At the r2SCAN meta-GGA level, the (11-20) face of Co2CuTi3 (space group No. 164) (8.4 Å slab) (remark: doubtful) shows an average nearest-neighbor distance of 2.490 angstrom, a film thickness (nucleus to nucleus) of 6.492 angstrom and a minimum interatomic distance of 2.384 angstrom.
At the DFT (PBEsol) level, a (110)-cut slab of Ti3V (t ≈ 11 Å, outermost Ti atoms replaced with Zr) shows an average nearest-neighbor distance of 2.636 angstrom, a height difference Δz between the highest and lowest atoms of 9.732 angstrom and a nearest-neighbour separation between a substitutional atom and the host film of 2.724 angstrom.
At the HSE06 hybrid DFT level, the (010) face of MgS2TeZn2 (space group No. 44) (10.2 Å slab) shows an average nearest-neighbor distance of 2.403 angstrom, a film thickness (nucleus to nucleus) of 8.979 angstrom and a minimum interatomic distance of 2.299 angstrom.
According to r2SCAN meta-GGA, the (100) face of La3N3Pd2Si2 (space group No. 139) (3.9 Å slab) has an average nearest-neighbor distance of 2.100 angstrom, a film thickness (nucleus to nucleus) of 2.795 angstrom and a minimum interatomic distance of 1.776 angstrom.
According to r2SCAN meta-GGA, the (110) face of Pt3V2Zn (space group No. 123) (3.8 Å slab) has an average nearest-neighbor distance of 2.557 angstrom, a film thickness (nucleus to nucleus) of 2.135 angstrom and a minimum interatomic distance of 2.488 angstrom.
At the DFT (PBEsol) level, a (100) film of Sc2ZrIn (about 13 Å thick ({110} on the underlying tetragonal axes), with Ti for the outermost Sc) shows an average nearest-neighbor distance of 2.968 angstrom, a height difference Δz between the highest and lowest atoms of 10.89 angstrom and a nearest-neighbour separation between a substitutional atom and the host film of 2.856 angstrom.
At the r2SCAN meta-GGA level, the (001) face of Pt12W (space group No. 204) (7.4 Å slab) shows an average nearest-neighbor distance of 2.606 angstrom, a film thickness (nucleus to nucleus) of 6.062 angstrom and a minimum interatomic distance of 2.572 angstrom.
At the HSE06 hybrid DFT level, the (11-20) face of CuKTe (space group No. 187) (6.6 Å slab) shows an average nearest-neighbor distance of 2.764 angstrom, a film thickness (nucleus to nucleus) of 4.782 angstrom and a minimum interatomic distance of 2.438 angstrom.
According to r2SCAN meta-GGA, the (100) face of IrMg2Si2 (space group No. 127) (9.3 Å slab) has an average nearest-neighbor distance of 2.484 angstrom, a film thickness (nucleus to nucleus) of 8.148 angstrom and a minimum interatomic distance of 2.306 angstrom.
At the r2SCAN meta-GGA level, the (11-20) face of CNTaTi (space group No. 160) (9.2 Å slab) shows an average nearest-neighbor distance of 2.091 angstrom, a film thickness (nucleus to nucleus) of 7.780 angstrom and a minimum interatomic distance of 2.004 angstrom.
At the HSE06 hybrid DFT level, the (110) surface of FrRbMnF6 (space group F-43m) (9.4 Å film) shows an average nearest-neighbor distance of 2.077 angstrom, a film thickness (nucleus to nucleus) of 8.595 angstrom and a minimum interatomic distance of 1.788 angstrom.
At the r2SCAN meta-GGA level, the (100) face of Fe4Ni5 (space group No. 139) (15.0 Å slab) shows an average nearest-neighbor distance of 2.438 angstrom, a film thickness (nucleus to nucleus) of 13.96 angstrom and a minimum interatomic distance of 2.385 angstrom.
At the r2SCAN meta-GGA level, the (10-10) face of Co2PtTe6 (space group No. 162) (11.6 Å slab) shows an average nearest-neighbor distance of 2.495 angstrom, a film thickness (nucleus to nucleus) of 10.14 angstrom and a minimum interatomic distance of 2.421 angstrom.
At the r2SCAN meta-GGA level, the (10-10) surface of YPt2Al (space group P63/mmc) (3.7 Å film) shows an average nearest-neighbor distance of 2.586 angstrom, a film thickness (nucleus to nucleus) of 2.535 angstrom and a minimum interatomic distance of 2.568 angstrom.
According to r2SCAN meta-GGA, the (101) surface of Mo2Ni (space group I4/mcm) (3.7 Å film) has an average nearest-neighbor distance of 2.367 angstrom, a film thickness (nucleus to nucleus) of 2.042 angstrom and a minimum interatomic distance of 2.299 angstrom.
At the HSE06 hybrid DFT level, the (001) face of O3SrZr (space group No. 15) (5.5 Å slab) shows an average nearest-neighbor distance of 2.028 angstrom, a film thickness (nucleus to nucleus) of 5.209 angstrom and a minimum interatomic distance of 1.861 angstrom.
At the r2SCAN meta-GGA level, the (101) face of Ca2Cu4Mg (space group No. 140) (9.0 Å slab) shows an average nearest-neighbor distance of 2.550 angstrom, a film thickness (nucleus to nucleus) of 8.376 angstrom and a minimum interatomic distance of 2.317 angstrom.
According to r2SCAN meta-GGA, the (10-10) face of CoNbRu (space group No. 194) (14.5 Å slab) (remark: doubtful) has an average nearest-neighbor distance of 2.464 angstrom, a film thickness (nucleus to nucleus) of 13.31 angstrom and a minimum interatomic distance of 2.248 angstrom.
At the r2SCAN meta-GGA level, the (11-20) face of SnZr2 (space group No. 194) (10.0 Å slab) shows an average nearest-neighbor distance of 2.958 angstrom, a film thickness (nucleus to nucleus) of 8.103 angstrom and a minimum interatomic distance of 2.926 angstrom.
According to r2SCAN meta-GGA, the (11-20) face of GaNiPtSc (space group No. 187) (8.3 Å slab) has an average nearest-neighbor distance of 2.519 angstrom, a film thickness (nucleus to nucleus) of 6.258 angstrom and a minimum interatomic distance of 2.413 angstrom.
According to DFT (PBEsol), the (0001) surface of Tb2O3 (space group P-3m1) (17.3 Å film) has an average nearest-neighbor distance of 2.272 angstrom, a film thickness (nucleus to nucleus) of 15.65 angstrom and a minimum interatomic distance of 2.202 angstrom.
At the r2SCAN meta-GGA level, the (100) face of CoHfSi2 (space group No. 63) (9.3 Å slab) shows an average nearest-neighbor distance of 2.332 angstrom, a film thickness (nucleus to nucleus) of 7.981 angstrom and a minimum interatomic distance of 2.107 angstrom.
According to HSE06 hybrid DFT, the (100) face of Ga4InP5 (space group No. 119) (7.8 Å slab) has an average nearest-neighbor distance of 2.359 angstrom, a film thickness (nucleus to nucleus) of 6.439 angstrom and a minimum interatomic distance of 2.325 angstrom.
According to r2SCAN meta-GGA, the (010) face of AlSi2Zr2 (space group No. 15) (7.8 Å slab) has an average nearest-neighbor distance of 2.565 angstrom, a film thickness (nucleus to nucleus) of 6.598 angstrom and a minimum interatomic distance of 2.392 angstrom.